First-principles data

## MgZnGe2O6 (R3)
GGA-PBEsol results
formation energy: -1.98 eV per atom

## TiMoRu<sub>3</sub>Co<sub>3</sub> (Pm, No. 6)
SevenNet-l3i5 (machine-learned potential) results
shear modulus (Hill average): 54.32 GPa
Young's modulus (Hill average): 151.6 GPa